DFT results

YFeF6 (space group C2/m, #12), two-dimensional crystal, 1-layer
functional: hybrid DFT (HSE06)
magnetization M: 0.62 μB per atom